DD-PBE0 run on N_O in a-InGaZnO₄, at the oxygen site bound to gallium at 1.83 and 1.85 Å and to zinc at 1.96 Å before defect formation (remark: a learned potential made the glass; not checked against measurements, and a related check on crystals missed; a single hole may be bound too weakly; one site in one model) finished: donor ionization energy (1+/0) = 1.78 eV, Ec − ε(0/1-) = 0.93 eV, ε(1+/0) − Ev = 1.73 eV, acceptor ionization energy (0/1-) = 2.58 eV